{"compound": "tetragonal K2RuCl4Br2 (100) surface", "space_group": "I4/mmm, no. 139", "system": "d_slab = 10.4 Å", "method": "r2SCAN meta-GGA", "ionisation energy [eV]": 6.13}
{"compound": "rhombohedral Mg2Cd4HgSe7 (magnesium cadmium mercury selenide)", "space_group": "R3m, no. 160", "method": "HSE06 hybrid DFT", "computed largest energy gap near the Fermi level [eV]": 1.175, "computed highest occupied to lowest unoccupied eigenvalue gap [eV]": 1.175}
{"compound": "CoNiZnGe", "space_group": "F-43m", "system": "(110) surface, 8.1 Å film", "method": "r2SCAN meta-GGA", "net magnetic moment μ [Bohr magnetons per atom]": 0.36}
{"compound": "monoclinic ordered HfSe1.2Te0.8", "space_group": "Cm, no. 8", "system": "2D sheet, 2-layer", "method": "HSE12s", "computed smallest direct gap [eV]": 0.391}
{"compound": "tetragonal ZrTi2C3 (zirconium titanium carbide)", "space_group": "I4/mmm, no. 139", "system": "N substituting for C (NC) (next to 2 Ti and 4 Zr), 1-in-15 replacement", "method": "r2SCAN meta-GGA", "density of states N(E) averaged over approximately E_F ± 0.4 eV [states/eV per atom]": 0.156}
{"compound": "rhombohedral Mg2FeCo3 intermetallic", "space_group": "R-3m, no. 166", "system": "Ga substituting for Co (GaCo), 1-in-12 replacement", "method": "DFT-LDA", "remark": "doubtful: it includes the strain energy of another functional's geometry", "ΔE_sub [eV]": -0.78}
{"compound": "hexagonal Hf2Co12Si7 (hafnium cobalt silicide)", "space_group": "P-6, no. 174", "system": "neutral Hf vacancy (VHf) (18-fold site), 42 atoms/cell", "method": "r2SCAN+rVV10", "remark": "doubtful: the moment doesn't fit the electron count, so bands are partly filled on this k-mesh", "total spin magnetic moment of the cell [μ_B]": 5.185, "maximum local spin moment [μ_B]": 1.150}
{"compound": "tetragonal ordered Mg0.5Zn1.5LaIn2", "space_group": "P-4m2, no. 115", "method": "DFT (PBEsol)", "density of states N(E) averaged over approximately E_F ± 0.4 eV [states/eV per atom]": 0.357}
{"compound": "monoclinic NbSn3S8 (niobium tin sulfide)", "space_group": "P2/m, no. 10", "method": "DFT-LDA", "density of states N(E) averaged over approximately E_F ± 0.4 eV [states/eV per atom]": 0.226}
{"compound": "cubic MoGe (molybdenum germanide)", "space_group": "P2_13, no. 198", "method": "optB88-vdW", "density of states N(E) averaged over approximately E_F ± 0.4 eV [states/eV per atom]": 0.746}
{"compound": "HfPtS2Se2", "space_group": "P3m1", "system": "Te substituting for Se (next to 3 Pt), 1 in 8", "method": "r2SCAN+D3(BJ)", "ΔE_sub [eV]": 0.26}
{"compound": "tetragonal Sr2CuSb (strontium copper antimonide)", "space_group": "I4/mmm, no. 139", "method": "optB88-vdW", "mean atomic volume [Å^3/atom]": 30.1}